Calculated properties

| formula | symmetry | functional | shortest distance from Te to its first shell of neighbours [Å] | longest distance from Te to its first shell of neighbours [Å] |
|---|---|---|---|---|
| HfTaTeSSe2 | C2/m | r2SCAN+D3(BJ) | 2.799 | 2.824 |